{"compound": "elementary step N2* → 2N* on Ir(211) with a F precoverage of 11.0 × 10¹⁴ atoms/cm²", "system": "1.09 nm² of surface per periodic cell", "method": "optB88-vdW//rev-vdW-DF2", "remark": "not checked against measurements; the layer rearranges into a higher form than its reference, and a lower one may exist", "reaction energy with each species adsorbed separately [eV]": 1.85}
{"compound": "loss of one O atom from adsorbed HCOOH to the Mo(110) surface, leaving CHOH* and O*, at a fluorine precoverage of 10.7 atoms per nm²", "system": "1.12 nm² of surface per periodic cell", "method": "RPBE//rev-vdW-DF2", "remark": "not checked against measurements; the layer rearranges into a higher form than its reference, and a lower one may exist; the layer has a lower arrangement that the search missed", "reaction energy with each species adsorbed separately [eV]": -1.00}
{"compound": "elementary step Mo(OH)* + H* → Mo* + H2O* on tetragonal MoSi2(112) with Si termination", "method": "RPBE//rev-vdW-DF2", "remark": "this method puts whole depositions too far uphill", "reaction energy with each species adsorbed separately [eV]": 1.61}
{"compound": "SiH3SiH2SiH2* → SiH2SiH2* + SiH3* step on ruthenium/silicon-terminated CsCl-type RuSi(110)", "method": "rev-vdW-DF2", "remark": "not checked against measurements; an adsorbate has partly split; a bond is so stretched that an adsorbate may be little more than its pieces", "reaction energy with each species adsorbed separately [eV]": 0.06}
{"compound": "the reaction Ru(Me-amd)2(CO)2* + O* → Ru(Me-amd)(CO)2* + CH3NC(CH3)(O)NCH3* on Ru(0001)", "system": "Me-amd: N,N'-dimethylacetamidinate", "method": "optB88-vdW//rev-vdW-DF2", "remark": "this method puts whole depositions too far uphill", "reaction energy with each species adsorbed separately [eV]": -0.41}
{"compound": "amorphous Si3N4 surface with 4.3 NH2 nm⁻² and 4.3 NH nm⁻²", "system": "reaction [C2H3O2]* + HfCp(NMe2)3 → NMe2* + [C2H3O2]Hf(C5H5)(NMe2)2 (HfCp(NMe2)3 = (cyclopentadienyl)tris(dimethylamido)hafnium) at a full inhibitor layer of acetic acid (bound by AcOH + NH2* → C2H3O2* + NH3; 4.3 per nm²), cell footprint 1.16 nm²", "method": "r2SCAN+rVV10", "remark": "not checked against measurements; its edge-sharing tetrahedra may be unusually reactive; one patch of a glass that a learned potential made; the slab has a lower form", "ΔE_r for forming the adsorbed products from the non-interacting reactants [eV]": -0.99, "overall energy change of reaction from isolated reactants to isolated products [eV]": -0.72}
{"compound": "dissociation of adsorbed AlHCl2 into adsorbed AlCl2 and H on the Al/Ir-terminated IrAl(110) surface", "method": "rev-vdW-DF2", "remark": "this method puts whole depositions too far uphill; a bond is so stretched that an adsorbate may be little more than its pieces", "reaction energy with each species adsorbed separately [eV]": 0.02}
{"compound": "CH3NH2(ads) → CH3(ads) + NH2(ads) on RuAl(100) with Al termination", "method": "optB88-vdW//rev-vdW-DF2", "remark": "not checked against measurements; the program warned about an electronic state", "reaction energy with each species adsorbed separately [eV]": -1.04}